Calculated properties

Compound  Symmetry  System  Theory  Lowest Γ-point optical phonon frequency (r2SCAN, negative if imaginary) [cm-1]  Highest Γ-point phonon frequency without LO-TO splitting (r2SCAN) [cm-1]  Lowest r2SCAN vibrational frequency among modes that double the unit cell (negative for an imaginary mode) [cm-1]  Frequency of the most unstable phonon mode from r2SCAN (negative, or 0 if all modes are stable) [cm-1]  Highest r2SCAN phonon frequency [cm-1]  Average phonon frequency (r2SCAN) [cm-1]
OsIr2Te6  Pnma  element: Te  r2SCAN, harmonic  20  222  12  0  223  147